Computed values

Na2GaAlO4 in C2/m
functional: DFT (PBEsol)
mean atomic volume: 9.9 Å^3/atom